{"formula": "Zn3CdS4", "sg": "Pm", "xc": "DFT (r2SCAN)", "mean atomic volume [Å³ per atom]": 20.9}
{"formula": "K2InGaTe4", "sg": "I-4", "xc": "PBEsol+D3(BJ)", "remark": "doubtful: it relaxed to a cell whose proportions differ from the given one's by over 8%", "mean atomic volume [Å³ per atom]": 34.2}